Calculated properties

cubic Mg6Si2NF (space group Fm-3m, #225) by SG4 -> formation energy -0.6 eV per atom